| crystal | symmetry | system | theory | remark | result |
|---|---|---|---|---|---|
| monoclinic ZrO2 | - | vacancy-mediated Ga diffusion on the Zr sublattice, charge state -5 | r2SCAN | The guest and the vacancy have formal charges of one sign, so they may repel, and be kept together only by the definition; this method missed its lab check | Em along [0 1 0] 2.51 eV |
| SiC | - | Mg migration by the interstitial mechanism, 3C, charge +2 | HSE06 | this method missed its lab check | ΔEm for three-dimensional migration 2.61 eV |
| Sc3MgRu2 | No. 123 | Sc diffusion via vacancies, path: the easiest | r2SCAN on a learned potential's paths | - | migration barrier Em 0.80 eV |
| zinc-blende InP | - | vacancy-mediated Sc diffusion on the In sublattice, charge state -3 | r2SCAN | - | ΔEm for 3D migration 1.61 eV; maximum saddle-point energy of jumps in which the solute moves 0.77 eV |
| bixbyite In2O3 | - | Br diffusing interstitially, charge state +1 | HSE06 | this method missed its lab check | ΔEm for three-dimensional migration 1.20 eV |
| Al2Ge2O7 | No. 15 | Al diffusing interstitially, ion charge: 3, path: the easiest | HSE06 on a learned potential's paths | - | migration barrier Em 0.92 eV |
| Ga2O3 | - | Ge migration by the interstitial mechanism, β-phase, charge +2 | RPA+ on HSE06's orbitals | this method missed its lab check | Em along [0 1 0] 0.83 eV |
| ordered zinc-blende Si0.5Ge0.5 | - | K diffusing interstitially, charge state +1 | RPA+ on r2SCAN's orbitals | - | ΔEm for three-dimensional migration 1.51 eV |
| diamond-cubic Si | - | vacancy-mediated As diffusion on the Si sublattice, charge state -1, unpaired electrons: 2 | HSE06 | If the spin changes on the way, to 0 unpaired electrons, the barrier in r2SCAN could be as low as 1.15 eV; If the spin changes on the way, to 0 unpaired electrons, the barrier in HSE06 could be as low as 1.19 eV; this method missed its lab check | ΔEm for three-dimensional migration 1.42 eV |
| polar orthorhombic HfO2 | - | S diffusing interstitially, charge state +2 | HSE06 | this method missed its lab check | Em along [0 0 1] 1.27 eV |
| wurtzite AlN | - | P diffusing interstitially, charge state -1 | RPA+ on HSE06's orbitals | this method missed its lab check | ΔEm for three-dimensional migration 1.48 eV |
| zinc-blende ZnTe | - | vanadium diffusing interstitially, charge state +2, unpaired electrons: 3 | HSE06 | The search reached its limit of time before it had tried every likely hop, so a lower path is likelier than usual; this method missed its lab check | ΔEm for three-dimensional migration 1.46 eV |
| diamond-cubic C | - | Ga diffusing interstitially, charge state +1 | HSE06 | - | Em along [0 1 1] 3.43 eV |
| corundum Al2O3 | - | C diffusing interstitially, charge state +4 | RPA+ on HSE06's orbitals | r2SCAN's barrier changed by +0.65 eV from the smaller supercell to the larger, so it may not be converged in the cell's size; r2SCAN's value in the smaller cell, where this and the later corrections are taken, differs from the larger cell's by 0.65 eV; this method missed its lab check | ΔEm for three-dimensional migration 4.11 eV |
| Sc2O3 | Ia-3 | N migration by the interstitial mechanism, bixbyite, charge -3 | r2SCAN | In r2SCAN a form with the displaced host atom further from the guest, or the host further rearranged, lies up to 0.3 eV below the lowest compact form | ΔEm for 3D migration 2.24 eV |
| bixbyite Y2O3 | - | vacancy-mediated F diffusion on the O sublattice, charge state +1 | RPA+ on r2SCAN's orbitals | this method missed its lab check | ΔEm for three-dimensional migration 2.12 eV |
| rutile TiO2 | - | vacancy-mediated Zr diffusion on the Ti sublattice, charge state -4 | HSE06 | this method missed its lab check | Em along [0 0 1] 2.17 eV |
| hexagonal BN | - | Zn diffusing interstitially, charge state +2 | r2SCAN | - | migration barrier within the (0 0 1) plane 0.31 eV |
| zinc-blende ZnSe | - | Sb diffusing interstitially, charge state +1 | HSE06 | - | ΔEm for 3D migration 0.65 eV |
| Ir2S3 | No. 60 | Ir diffusion via vacancies, ion charge: 3, path: the easiest | r2SCAN on a learned potential's paths | - | migration barrier Em 3.24 eV |
| rutile GeO2 | - | vacancy-mediated Y diffusion on the Ge sublattice, charge state -5 | RPA+ on HSE06's orbitals | The guest and the vacancy have formal charges of one sign, so they may repel, and be kept together only by the definition; this method missed its lab check | migration energy within the (1 1 0) plane 2.66 eV |
| zinc-blende AlAs | - | Mn diffusing interstitially, charge state +2, unpaired electrons: 5 | r2SCAN | - | ΔEm for 3D migration 0.90 eV |
| rock-salt MgO | - | N diffusing interstitially, charge state -1 | r2SCAN | this method missed its lab check | ΔEm for three-dimensional migration 1.26 eV |
| La2O3 | - | Li migration by the interstitial mechanism, hexagonal, charge +1 | RPA+ on HSE06's orbitals | The lowest form's or the saddle's largest moves, in the smaller cell and then in HSE06, add up to over 0.8 Å, so HSE06's value is less sure; this method missed its lab check | migration energy within the (0 0 1) plane 0.47 eV |
| bulk 2H-WSe2 | - | Si diffusing interstitially, charge state +2 | RPA+ on r2SCAN's orbitals | this method missed its lab check | migration energy within the (0 0 1) plane 1.13 eV |
| infinite-layer CaCuO2 | - | Ca diffusion via vacancies, ion charge: 2, path: the easiest | r2SCAN on a learned potential's paths | - | migration barrier Em 1.47 eV |
| ZnS | - | Br migration by the interstitial mechanism, zinc-blende, charge -1 | HSE06 | this method missed its lab check | ΔEm for three-dimensional migration 0.37 eV |
| CaV2O6 | No. 12 | Ca diffusing interstitially, ion charge: 2, path: the easiest | HSE06 on a learned potential's paths | - | migration barrier Em 0.79 eV |
| zircon-type HfSiO4 | - | Fe diffusing interstitially, charge state 0, unpaired electrons: 2 | CCSD(T) embedded in RPA+ | The program warned of embedding_open_shell_cut; this method missed its lab check | Em along [0 0 1] 0.44 eV |
| InGaAs2 | P-4m2 | Pd migration by the interstitial mechanism, ordered zinc-blende, charge 0 | HSE06 | - | migration barrier within the (0 0 1) plane 0.20 eV |
| fluorite-type BaF2 | - | Ba diffusion via vacancies, charge state -2 | HSE06 | not checked against measurements | migration energy for a single jump over the shortest distance (4.38 Å) 2.02 eV |
| GaP | - | Si migration by the interstitial mechanism, zinc-blende, charge 0 | RPA+ on HSE06's orbitals | - | ΔEm for three-dimensional migration 1.02 eV |